DFT results

Calculations on C2GeSi2Sn [Imm2, no. 44] (-0.5% uniaxial strain along [010]) with optB88-vdW yield a density of states within about 0.2 eV of the Fermi level of 0.254 states/eV per atom.

Calculations on AgBr6K2W [Fm-3m, no. 225] with DFT (PBEsol) yield a density of states within about 0.2 eV of the Fermi level of 1.172 states/eV per atom.

With DFT (PBE), we obtain for cubic zirconium(III) nitride (+1% uniaxial strain along [110]) a density of states within about 0.2 eV of the Fermi level of 0.327 states/eV per atom and a mean Fermi velocity of 10.25 10⁵ m/s.

With DFT (PBE), we obtain for NiPt2Si4Zr [Pm, no. 6] (+2.4% uniaxial strain along [001], other dimensions held) a density of states within about 0.2 eV of the Fermi level of 0.569 states/eV per atom, an energy relative to the unstrained cell of 4.982 meV/atom and a uniaxial stress, positive in tension of 3.864 GPa.

Calculations on PtSSe3V [P3m1, no. 156] (+1.6% biaxial strain in the (0001) plane) with PBE+D3(BJ) yield a density of states within about 0.2 eV of the Fermi level of 0.412 states/eV per atom, a spin polarisation near the Fermi level of 77.45 %, a largest spin moment on one atom of 1.329 μB, an energy relative to the unstrained cell of 4.330 meV/atom and a mean in-plane stress, positive in tension of 2.343 GPa.

With DFT-LDA, we obtain for AlPt3 [Pm-3m] (on the lattice of FePt3) a density of states within about 0.2 eV of the Fermi level of 0.616 states/eV per atom and a mean Fermi velocity of 4.020 10⁵ m/s.

Calculations on C2NbTa [P-3m1, no. 164] (on the lattice of TaNbN2) with DFT (PBEsol) yield a density of states within about 0.2 eV of the Fermi level of 0.231 states/eV per atom.

With rVV10, we obtain for B2 MgSc [Pm-3m] (+1% uniaxial strain along [110]) a density of states within about 0.2 eV of the Fermi level of 1.264 states/eV per atom and a mean Fermi velocity of 2.998 10⁵ m/s.

With AM05, we obtain for CoTi [Pm-3m, no. 221] a density of states within about 0.2 eV of the Fermi level of 1.361 states/eV per atom, a mean Fermi velocity of 3.179 10⁵ m/s and a largest spin moment on one atom of 0.001 μB.

Calculations on Co2NiPd [Pmm2, no. 25] with DFT (r2SCAN) yield a density of states within about 0.2 eV of the Fermi level of 0.981 states/eV per atom, a mean Fermi velocity of 2.947 10⁵ m/s, a spin polarisation near the Fermi level of -70.62 % and a largest spin moment on one atom of 2.030 μB.

Calculations on Ag3Cu3Sn2 [Amm2, no. 38] (+1% biaxial strain in the (010) plane) with DFT (PBE) yield a density of states within about 0.2 eV of the Fermi level of 0.295 states/eV per atom and a mean in-plane stress, positive in tension of 0.882 GPa.

Calculations on CoPd [P-6m2, no. 187] with WC yield a density of states within about 0.2 eV of the Fermi level of 1.000 states/eV per atom, a mean Fermi velocity of 3.436 10⁵ m/s, a spin polarisation near the Fermi level of -73.08 % and a largest spin moment on one atom of 1.934 μB. Experiment gives CoPd (phase not stated) an ordered moment of 2 μB (for Co, neutron diffraction).